First-principles data

At the PBE level, the Ta-W-Ag compound Ta3W4Ag (Pm, no. 6) (at 15 GPa) shows a calculated E_gap of 0.00 eV.
According to PBE+D3, antimony trisulfide (C2/m, no. 12) has a formation energy per atom of -0.26 eV atom⁻¹. When Sb2S3 (stibnite, Pnma) is measured, the formation enthalpy is -151.4 kJ/mol (298.15 K).
At the r²SCAN+D3(BJ) level, MgZnCl4 (magnesium zinc chloride) (P-4m2, no. 115) shows a conduction-band effective mass of 0.45 m₀.
At the PBE level, Ho6Hf3Fe4P (holmium hafnium iron phosphide) (P6_3/mmc, no. 194) shows a lattice parameter a of 8.658 angstrom and a unit cell dimension c of 8.983 angstrom.
According to r2SCAN, the Pt-Hg-In compound PtHgIn (P3m1, no. 156) (P3m1 order with 33% unlike pairs) has a formation energy per atom of -0.30 eV atom⁻¹.
According to PBEsol, CdMnSe2 (cadmium manganese selenide) (Cm, no. 8) (+0.8% biaxial strain in the (010) plane) has a lattice parameter a of 7.231 angstrom, a lattice parameter b of 4.175 angstrom, a unit cell dimension c of 6.896 angstrom, a ρ of 5.190 g cm⁻³, a mean nearest-neighbour distance of 2.526 angstrom and a minimum first-shell distance around Se of 2.494 angstrom.
According to r2SCAN, Pd8Ge3Si (Pmm2) has an electronic DOS in a window of about ±0.4 eV centered on the Fermi energy of 0.428 states/eV per atom.
According to PBE, InAlAsSb (R3m, no. 160) has a volume per atom of 29.9 Å³/atom.
According to PBE, RuCo4Si10 (ruthenium cobalt silicide) (C2/m, no. 12) has a volume per atom of 13.2 Å³/atom.
At the SevenNet-l3i5 (machine-learned potential) level, BaSrZr2O6 (barium strontium zirconium oxide) (I-42m, no. 121) shows a volume per atom of 14.9 Å³/atom.
According to PBE, HfTaAlC (P-6m2) (remark: doubtful) has an energy difference ΔE with respect to the P-3m1 arrangement having 0% dissimilar-atom pairs of -24.44 meV atom⁻¹.
At the PBEsol level, the Ag-Cu-Al compound AgCuAl (C2/m, no. 12) shows a volume per atom of 14.3 Å³/atom.
According to rev-vdW-DF2, Ta2Te (tantalum telluride) (P4/nmm, no. 129) has a volume per atom of 21.6 Å³/atom.
At the GFN1-xTB (tight binding) level, Si2GeSn (R3m, no. 160) (+0.5% uniaxial strain along [0001]) shows a volume per atom of 24.6 Å³/atom.
According to PBE, Pb4S2SeTe (Pm, no. 6) (remark: doubtful) has a conduction-band effective mass of 0.25 m₀.
According to PET-MAD-S 1.6 (machine-learned potential), Ti4C3N (Pm-3m) (+1.5% uniaxial strain along [001]) (remark: without LO-TO splitting) has an ω_max(Γ) of 596 cm-1.
According to PBE, MgZnO2 (magnesium zinc oxide) (R-3m, no. 166) (remark: doubtful: it includes the strain energy of another functional's geometry) has a formation energy per atom of -1.96 eV atom⁻¹.
At the PBE level, Rb2FBr (P4/mbm) (-1% uniaxial strain along [100]) shows a unit cell dimension c of 3.940 angstrom, a ρ of 3.488 g cm⁻³, a mean nearest-neighbour distance of 2.960 angstrom, a minimum first-shell distance around F of 2.752 angstrom, a longest F bond length in the first coordination shell of 2.752 angstrom and a mean transverse strain ε_trans of 0.138 %.
At the MACE-MPA-0+D3(BJ) (machine-learned potential) level, Ca2SnPbO6 (calcium tin lead oxide) (Fm-3m, no. 225) shows a volume per atom of 14.2 Å³/atom.
At the MACE-MPA-0 (machine-learned potential) level, Fe3Ni3O8 (Imm2) (-0.8% uniaxial strain along [001]) shows a volume per atom of 11.0 Å³/atom.
According to Stillinger-Weber (force field), CdHgSeTe (P3m1) has a bulk modulus of 47 GPa.
At the HSE06+D3(BJ) level, a 2D sheet of CdGeCl6 (on the lattice of CdSiCl6) shows an electron affinity of 4.81 eV.
At the PBEsol level, zirconium titanate (Cmmm, no. 65) (-1.6% biaxial strain in the (100) plane) shows a lattice parameter a of 6.692 angstrom, a lattice parameter b of 6.599 angstrom, a unit cell dimension c of 3.058 angstrom, a ρ of 4.994 g cm⁻³, a mean nearest-neighbour distance of 1.977 angstrom and a minimum first-shell distance around Ti of 1.959 angstrom. In experiments on unstrained ZrTiO4 (orthorhombic, Pbcn), the density is 5.15 g/cm³ (theoretical density from unit cell).
At the PET-MAD-S 1.6 (machine-learned potential) level, W2Se3Te (P-3m1, no. 164) (remark: doubtful: it includes the strain energy of another functional's geometry) shows a formation energy per atom of -0.45 eV atom⁻¹.